Computed values

short-circuited TiB$_2$/wz-Zn$_{0.67}$Mg$_{0.33}$O/TiB$_2$ heterostructure (Ti-terminated electrodes, all layers (0001)-oriented), 8 cation planes thick, ordered alloy with zigzag chains of the rarer cation, AlB2-type TiB2 strained to fit the film, single domain, at the interface that the polarization points toward | r2SCAN+rVV10 (remark: not checked against measurements; the electrode is strained by up to 7.3%; an interface reacted; the film reconstructed here) | distance from the film's outermost cations to the electrode's first plane 2.72 Å | buckling of the electrode's first plane 0.04 Å | Bader charge of the nearer half of the electrode 10.32 e/nm² | mean Bader charge of the film's outermost O -1.40 e | greatest height of the film's O beyond its outermost cations 1.47 Å
MFM capacitor of tetragonal (P4mm) PbZr$_{0.5}$Ti$_{0.5}$O$_3$ (001) with its VN(001) top and bottom electrodes shorted, 17 cation planes thick, ending in (Zr,Ti)O2, ordered alloy, rock-salt VN strained to fit the film, abrupt single-domain model, at the interface that the polarization points toward | r2SCAN+rVV10 (remark: not checked against measurements) | distance from the film's outermost cations to the electrode's first plane 2.02 Å | buckling of the electrode's first plane 0.24 Å | Bader charge of the nearer half of the electrode 0.28 e/nm² | mean Bader charge of the film's outermost O -1.30 e | greatest height of the film's O beyond its outermost cations -0.16 Å
ferroelectric o-phase (Pca21) HfO$_2$ (001) layer between two grounded Zr-terminated ZrB$_2$ (0001) contacts, 8 cation planes thick, AlB2-type ZrB2 strained to fit the film, abrupt single-domain model, polarization counted from cubic fluorite, at the interface that the polarization points away from | r2SCAN+rVV10 (remark: not checked against measurements) | distance from the film's outermost cations to the electrode's first plane 2.96 Å | buckling of the electrode's first plane 0.15 Å | Bader charge of the nearer half of the electrode 6.22 e/nm² | mean Bader charge of the film's outermost O -1.40 e | greatest height of the film's O beyond its outermost cations 1.63 Å
short-circuited NiAl/PbZr$_{0.5}$Ti$_{0.5}$O$_3$/NiAl (001) heterostructure with Ni-terminated NiAl and with PbZr$_{0.5}$Ti$_{0.5}$O$_3$ in the tetragonal P4mm phase, 16 cation planes thick, ending in (Zr,Ti)O2 below and PbO above, ordered alloy, CsCl-type NiAl strained to fit the film, abrupt single-domain model, polarized toward the top interface, at the interface that the polarization points away from | r2SCAN+rVV10 (remark: not checked against measurements) | distance from the film's outermost cations to the electrode's first plane 2.22 Å | buckling of the electrode's first plane 0.01 Å | Bader charge of the nearer half of the electrode 2.72 e/nm² | mean Bader charge of the film's outermost O -1.22 e | greatest height of the film's O beyond its outermost cations 0.35 Å
a shorted capacitor of polar (Pca21) HfO2 (111) between Ru(0001) electrodes, 6 cation planes thick, hcp Ru strained to fit the film, abrupt single-domain model, polarization counted from cubic fluorite, with 1/2 O removed for each outermost cation at its top interface, polarized toward the top interface, at the interface that the polarization points away from | r2SCAN+rVV10 (remark: not checked against measurements) | distance from the film's outermost cations to the electrode's first plane 2.89 Å | buckling of the electrode's first plane 0.14 Å | Bader charge of the nearer half of the electrode 1.14 e/nm² | mean Bader charge of the film's outermost O -1.24 e | greatest height of the film's O beyond its outermost cations 0.97 Å
short-circuited Mo(110)/wurtzite Al$_{0.67}$Sc$_{0.33}$N(0001)/Mo(110) capacitor, 8 cation planes thick, ordered alloy with zigzag chains of the rarer cation, bcc Mo strained to fit the film, abrupt single-domain model, with Pt in place of the metal of the electrode's first plane at its top interface, polarized toward the top interface, at the interface that the polarization points away from | r2SCAN+rVV10 (remark: not checked against measurements; an electrode reconstructed) | distance from the film's outermost cations to the electrode's first plane 2.55 Å | buckling of the electrode's first plane 0.28 Å | Bader charge of the nearer half of the electrode 3.64 e/nm² | mean Bader charge of the film's outermost N -2.01 e | greatest height of the film's N beyond its outermost cations 0.87 Å